According to dielectric-dependent PBE0, a 1L MoSe₂ channel with a Ta₀.₇La₀.₃O₂.₂ dielectric (remark: a learned potential made the glass; this method failed its lab check) has a calculated insulator gap of 5.727 eV.

According to dielectric-dependent PBE0, a Si channel with a Nb₂O₅ dielectric (remark: a learned potential made the glass; this method failed its lab check) has a calculated insulator gap of 5.268 eV.

According to dielectric-dependent PBE0, a GaN channel with a Ta₀.₉Pr₀.₁O₂.₄ dielectric (remark: a learned potential made the glass; 4f levels left out) has a calculated insulator gap of 5.580 eV.

According to dielectric-dependent PBE0, amorphous Dy0.7Hf0.3O1.65 on GaN (remark: a learned potential made the glass; 4f levels left out) has a calculated insulator gap of 5.870 eV.

According to dielectric-dependent PBE0, a GaN channel with an Al₀.₆Si₀.₄N₁.₁₃ dielectric (remark: a learned potential made the glass) has a calculated insulator gap of 4.251 eV.

At the dielectric-dependent PBE0 level, amorphous Mg0.9Nb0.1O1.15 on 4H-SiC (remark: a learned potential made the glass) shows a calculated insulator gap of 5.754 eV.

At the dielectric-dependent PBE0 level, amorphous LuScO3 on 4H-SiC (remark: a learned potential made the glass) shows a calculated insulator gap of 5.806 eV.

According to dielectric-dependent PBE0, amorphous Hf0.6Zr0.4O2 on SiGe3 (remark: a learned potential made the glass; this method failed its lab check) has a calculated insulator gap of 5.797 eV.

At the dielectric-dependent PBE0 level, amorphous Zr0.8Be0.2O1.8 on GaN (remark: a learned potential made the glass) shows a calculated insulator gap of 5.638 eV.

At the dielectric-dependent PBE0 level, an InP channel with a Ba₂Y₂O₅ dielectric (remark: a learned potential made the glass; this method failed its lab check) shows a calculated insulator gap of 4.513 eV.

According to dielectric-dependent PBE0, a 4H-SiC channel with a Hf₀.₈Sc₀.₂O₁.₉ dielectric (remark: a learned potential made the glass) has a calculated insulator gap of 6.232 eV.

According to dielectric-dependent PBE0, a Si channel with a Be₀.₈Si₀.₂O₁.₂ dielectric (remark: a learned potential made the glass; this method failed its lab check) has a calculated insulator gap of 8.355 eV.

According to dielectric-dependent PBE0, a GaSb channel with an Al₀.₇Mg₀.₃O₁.₃₅ dielectric (remark: a learned potential made the glass; this method failed its lab check) has a calculated insulator gap of 6.956 eV.

According to dielectric-dependent PBE0, a Si₃Ge channel with a Zr₀.₇Ta₀.₃O₂.₁₅ dielectric (remark: a learned potential made the glass; this method failed its lab check) has a calculated insulator gap of 5.617 eV.

According to dielectric-dependent PBE0, amorphous Sc0.9Al0.1O1.5 on Si (remark: a learned potential made the glass; this method failed its lab check) has a calculated insulator gap of 5.959 eV.

At the dielectric-dependent PBE0 level, a 4H-SiC channel with a Si₀.₈La₀.₂O₁.₉ dielectric (remark: a learned potential made the glass) shows a calculated insulator gap of 8.170 eV.